Computed values

Formula	System	Theory	Remark	Average inverse relaxation time for phonon-defect scattering at 2 THz (mass term only) [ns⁻¹]	Average inverse relaxation time for phonon-defect scattering at 3 THz (mass term only) [ns⁻¹]	Average inverse relaxation time for phonon-defect scattering at 4 THz (mass term only) [ns⁻¹]	Average inverse relaxation time for phonon-defect scattering at 6 THz (mass term only) [ns⁻¹]	Average inverse relaxation time for phonon-defect scattering at 8 THz (mass term only) [ns⁻¹]	Average inverse relaxation time for phonon-defect scattering at 12 THz (mass term only) [ns⁻¹]
4H-silicon carbide	chlorine dopant on a carbon site, 4H polytype, hexagonal (h) C site, charge -1, no free-carrier scattering, 1e20 defects/cm³	r2SCAN + T-matrix and Boltzmann transport	this method missed its lab check on dopants that give free carriers	0.052	0.28	1.0	7.9	47	23